Computed values

L12 Pt3Y by vdW-DF-cx → density of states within about 0.2 eV of the Fermi level 0.659 states/eV per atom, mean Fermi velocity 4.156 10⁵ m/s, shear modulus (Hill average) 85.06 GPa, Young's modulus (Hill average) 223.2 GPa, elastic constant C11 278.1 GPa, elastic constant C12 158.2 GPa